DFT results

Ca3SrO4 (Pm-3m, No. 221), at 300 K; r2SCAN meta-GGA; cubic anharmonic force as a percentage of the harmonic force at classical thermal displacements 14; 100 × τ_4ph⁻¹/τ_total⁻¹ for heat-carrying modes 9; wave-like tunneling share of κL in percent 3
Li2(BF4)F (I41/amd), holes; HSE06 + SOC (remark: The holes are so heavy that they may hop rather than move in bands, which the calculation assumes); maximum PF/τ at 300 K 5.8 ×10¹⁰ W/(m K² s); maximum PF/τ at 600 K 5.2 ×10¹⁰ W/(m K² s); maximum PF/τ at 900 K 4.8 ×10¹⁰ W/(m K² s)